Simulation summary

PBE+D3 predicts that CsLuS2O8 (C2/m) has an electron effective mass of 0.56 m_0.
DFT-PBEsol gives α-TeO2 (P41212) (-1.5% biaxial strain in the (100) plane) an electron effective mass of 0.84 m_0.
TPSS gives Pb2SSe (P3m1) an electron effective mass of 0.30 m_0.
DFT-PBEsol predicts that Tl3GeF7 (P4/mbm, tetragonal) (+0.8% isotropic strain within the (001) plane) has an electron effective mass of 0.50 m_0.